DFT results

At the r2SCAN level, an O atom (bonded to 2 Ga and 2 Zn; 2.79 Å from the defect) at an O vacancy holding two H (charge +2; as one H on metal and a hydroxyl; the missing O was bonded to 1 Ga and 3 Zn; nearest metals Ga at 1.7 Å, Zn at 2.1 Å, Zn at 2.2 Å, Zn at 2.7 Å and Ga at 3.0 Å) in amorphous In-Ga-Zn oxide (In:Ga:Zn = 1:3:2) (remark: such values missed their lab check; a learned potential made the glass; includes a lasting rearrangement of the glass) shows a quadrupole coupling C_Q of ¹⁷O of 2.23 MHz and a field-gradient asymmetry η of 0.83.
At the scalar-relativistic r²SCAN level, a single gas-phase pair of neutral Ar and Re atoms (lowest-lying electronic state obtained) shows a highest occupied orbital energy (1.3 Å apart) of -4.73 eV, a highest occupied orbital energy (1.4 Å apart) of -4.31 eV, a highest occupied orbital energy (1.5 Å apart) of -3.90 eV, a highest occupied orbital energy (1.6 Å apart) of -3.61 eV, a highest occupied orbital energy (1.8 Å apart) of -3.27 eV and a highest occupied orbital energy (2 Å apart) of -4.07 eV.
At the r2SCAN level, N migration by the interstitial mechanism in NiSi (Pnma) (at the highest saddle for diffusion in three dimensions, N next to 2 Si and 2 Ni) shows a shortest N-Si distance of 1.66 Å, a shortest N-Ni distance of 2.02 Å, a distance of N from the nearest ideal Si site of 1.32 Å and a length of N's hop of 1.89 Å.
According to RPBE//r²SCAN+rVV10, the etch step *HfF5 + HCl(g) → *HfF5-Cl + H (on 1 F) (HCl splitting its H-Cl bond) on fluorinated monoclinic HfO2(-111), with 18.3 F per nm² (1.31 nm² cell) (remark: not checked against measurements; other bonds change too; the product isn't quite the equation's; the surface is metastable, as it has a lower form) has a reverse barrier of 0.40 eV.
According to transition-state theory on rev-vdW-DF2//r²SCAN+rVV10, the reaction O-Si(nPr)(OMe)2* + H2O → O-Si(nPr)(OH)(OMe)* + MeOH (co-reactant's ligand exchange; following O-H* + Si(nPr)(OMe)3 → O-Si(nPr)(OMe)2* + MeOH; the grafted Si is bonded to one O of the surface) on α-cristobalite SiO₂(101) surface with a single-silanol density of 4.9 nm⁻² (cell cross-section 1.63 nm² parallel to the surface) (remark: r2SCAN+rVV10 missed its lab check on barriers; a higher saddle may lie on the way) has a log10 of the rate of crossing the barrier in s⁻¹ (from the gas at 1 Torr, per free site, 100 °C) of -7.1, a log10 of the rate of crossing the barrier in s⁻¹ (from the gas at 1 Torr, per free site, 200 °C) of -5.5, a log10 of the rate of crossing the barrier in s⁻¹ (from the gas at 1 Torr, per free site, 300 °C) of -4.4, a log10 of the rate of crossing the barrier in s⁻¹ (from the gas at 1 Torr, per free site, 400 °C) of -3.7, a log10 of the rate constant of crossing the barrier in s⁻¹ (from the adsorbed state, 100 °C) of -4.3 and a log10 of the rate constant of crossing the barrier in s⁻¹ (from the adsorbed state, 200 °C) of -0.9.
At the LDA on r²SCAN geometries level, the antiphase boundary on (110) in cubic SiC (silicon carbide) (F4̄3m) (hole-doped to 2×10²⁰ free carriers/cm³, after lateral sliding from ideal registry) (remark: not checked against measurements) shows a fault energy of 1999 mJ/m².
According to HISS, vanadium (V, which isn't a vacancy) on In's site in bixbyite In2O3 (Ia-3) (on the In site with 6 O neighbours at a mean 2.19 Å, net spin 1 μB at charge +1 and 2 μB at charge 0) (remark: the host also self-traps holes; such values missed their lab check) has a vertical emission energy if radiative (hole capture at charge 0) of 1.18 eV.
According to r²SCAN+rVV10, C on S's site in free-standing monolayer 1T-HfS2 (remark: the same atoms are lower as another defect; not checked against measurements) has a formation energy when neutral (from graphite and α-S) of 5.36 eV.
According to r²SCAN-D4/SMD//B3LYP-D4 with 12 explicit outer waters, the formation of [In(C₃H₂O₄)₂(H₂O)₂]⁻ from [In(C₃H₂O₄)(H₂O)₄]⁺ and C₃H₂O₄²⁻ in aqueous solution with release of 2 H₂O (ligand, in any protonation state: malonate) (remark: the same calculation in ωB97M-V/SMD missed its lab check; the method's mean absolute error on like measurements is 1.9 log units) has a log10 of the binding constant at 25 °C of 5.7.
According to r²SCAN+rVV10 with HSE06 band edges, a titanium atom occupying a molybdenum lattice site in 2H-molybdenum diselenide (remark: a lower state may be missing; this method missed its lab check) has a highest stable charge of 0.00 e.
At the a mean-field microkinetic model on optB88-vdW//rev-vdW-DF2 (worse than guessing on published processes) level, Mo growth on Mo(110) by thermal ALD with sequential exposures to MoO₂F₂ and AlH₃(N(CH₃)₃) (doses: 10 Pa for 2 s then 100 Pa for 10 s, with 5 s purges) (remark: this model missed its lab check; saturation is unsure, as dense layers rebuild the surface; the cycles deposit an excess of the co-reactant's metal, with solid Al2O3 favoured; the co-reactant alone keeps depositing its own metal) shows a net Mo growth per cycle (100 °C) of 0.00 atoms/nm², a net Mo growth per cycle (200 °C) of 0.00 atoms/nm², a net Mo growth per cycle (300 °C) of 0.00 atoms/nm² and a net Mo growth per cycle (400 °C) of 0.00 atoms/nm².
At the PBEsol level, a cobalt atom occupying a silicon lattice site in cubic RuSi (ruthenium monosilicide) (Pm3̄m) (remark: not checked against measurements) shows a formation energy relative to that of Co's most stable site (extreme Ru-rich limit, where a native defect costs no energy) of 0.37 eV, a formation energy relative to that of Co's most stable site (extreme Si-rich limit, where a native defect costs no energy) of 3.48 eV and a formation energy relative to that of Co's most stable site (chemical potentials midway between their two extremes) of 1.93 eV.
At the HSE06 ΔSCF on r²SCAN geometries level, an O atom (neighbours Ga at 1.91 Å (which has 4 O), Ga at 1.94 Å (4 O), In at 2.20 Å (5 O), Zn at 2.24 Å (4 O); 3.59 Å from the defect) at an O vacancy (charge 0; the missing O was bonded to 1 In, 1 Ga and 2 Zn; nearest metals Ga at 1.7 Å, Zn at 1.8 Å, Zn at 2.3 Å, In at 2.4 Å and Zn at 3.2 Å) in InGaZnO₄ in the amorphous state (remark: not checked against measurements; a learned potential made the glass) shows a core-level O 1s binding-energy shift (relative to its element's mean in the defect-free film) of 0.92 eV.
At the transition-state theory on r²SCAN+rVV10 level, pentakis(dimethylamido)tantalum adsorbed on a full inhibitor layer of butanethiol (bound by BuSH → C4H9* + S* + ½ H2; 2.7 per nm²), less one molecule per cell, on W (110), bare (cell footprint 1.48 nm²) (remark: not checked against measurements; the inhibitors move aside, over an unknown barrier; with estimated vibrations) shows a Arrhenius activation energy of molecular desorption (250 °C) of 1.12 eV, a log10 of the prefactor of molecular desorption in s⁻¹ (250 °C) of 19.6, a log10 of the rate constant of molecular desorption in s⁻¹ (150 °C) of 6.3, a log10 of the rate constant of molecular desorption in s⁻¹ (250 °C) of 8.9 and a log10 of the rate constant of molecular desorption in s⁻¹ (350 °C) of 10.6.
At the RPBE//rev-vdW-DF2 level, the reaction Ir(hfac)(CO)2* + O* → Ir(CO)2* + CF3C(O)2CHC(CF3)O* on Ir(211) (hfac: hexafluoroacetylacetonate) (remark: this method puts whole depositions too far uphill) shows a reaction energy (each species adsorbed separately) of 0.09 eV.
According to binary-encounter-Bethe (BEB) theory on Hartree-Fock orbitals with an ωB97M-V threshold, gaseous GeCl(OH) (name: chloro(hydroxo)germanium) (remark: not checked against measurements) has an electron-impact ionization rate coefficient (Maxwellian electrons, kT = 2 eV) of 1.6e-16 m³/s, an electron-impact ionization rate coefficient (Maxwellian electrons, kT = 3 eV) of 1.5e-15 m³/s, an electron-impact ionization rate coefficient (Maxwellian electrons, kT = 5 eV) of 1e-14 m³/s and an electron-impact ionization rate coefficient (Maxwellian electrons, kT = 10 eV) of 5.5e-14 m³/s.
At the G0W0@r²SCAN + r²SCAN relaxation energies level, a cobalt atom occupying a zirconium lattice site in monoclinic zirconium dioxide (P2₁/c) (remark: less sure for a partly filled d or f shell; a charge may not be stable; the carriers may be the host's own; the host's gap may be too narrow; not converged with the cell's size; not checked against measurements) shows a transition level above valence band (+3/+2) of 0.25 eV.
At the PBEsol at r²SCAN's lattice level, Ge on La's site next to N on O's site in hexagonal La2O3 (P-3m1) (charge +2, at a 4-fold site of O, C1 symmetry, local vibrational mode: the 2nd highest of 3 found about its light atoms) (remark: its lab check passed, but had no case like this; further local modes may be missing) shows a harmonic wavenumber of 647 cm-1.
At the ωB97M-V//ωB97X-D3(BJ) level, gaseous Si(iPr)3 (name: triisopropylsilicon) shows a Si 3p share of the orbital emptied by vertical ionization of 70 %, a C 2p share of the orbital emptied by vertical ionization of 12 %, a Si 3s share of the orbital emptied by vertical ionization of 9 %, a H 1s share of the orbital emptied by vertical ionization of 5 % and a root-mean-square radius of the orbital emptied by vertical ionization of 1.8 Å.
According to optB88-vdW//rev-vdW-DF2, CCHCHCHCCHC* dissociation to CCHCCHCHCC* + H* at the (101̄1) surface of ruthenium (remark: not checked against measurements) has a reaction energy (each species adsorbed separately) of 0.15 eV.
At the HSE06 level, a Si vacancy with added H near the interface of SiO2 on the polar faces of 4H-SiC (3.2 Å deep in 4H-SiC, interface 1, Si-face (0001) 4H-SiC/SiO₂) (remark: one site in one model; a broken-symmetry spin state) shows a net spin moment (charge state 0) of 1 μB, a length of the H atom's shortest bond, to C (charge state 0) of 1.104 Å, an intrinsic atomic orbital (IAO) charge of the H atom (charge state 0) of 0.20 e and a largest Hirshfeld spin of one atom, on C (charge state 0) of 0.57 μB.
According to rev-vdW-DF2//r²SCAN+rVV10, the reaction O-H* + MoO2Cl2 → O-MoO2Cl* + HCl at a full inhibitor layer of HCOOH (bound by HCOOH + OH* → CHO2* + H2O; 4.5 per nm²) on OH-terminated amorphous Al₂O₃ (7.2 OH nm⁻²) (cell footprint 1.11 nm²) (remark: not checked against measurements; an unconfirmed saddle; one patch of a glass that a learned potential made; the slab has a lower form) has a transition-state energy (relative to the separated reactants) of 0.98 eV and an activation barrier (from the adsorbed state) of 1.81 eV.
At the HISS level, an iron interstitial in beta-silicon nitride (P6₃/m) (net spin moment: 3 μB for charge -1, 2 μB for charge -2, metastable defect configuration for charge -2) (remark: such values missed their lab check) shows an emission width at 0 K (hole capture at charge -2) of 0.52 eV.
According to CCSD(T)-corrected RPA+rSE//r²SCAN+rVV10, RuO₄ on Si(111) whose top Si atoms each carry one H (not dissociated, surface concentration 0.87E14 cm-2) (remark: not checked against measurements; at best metastable, as a reacted form is lower in r2SCAN+rVV10; a bond of the surface opens) has an adsorption energy (negative if bound) of -2.98 eV.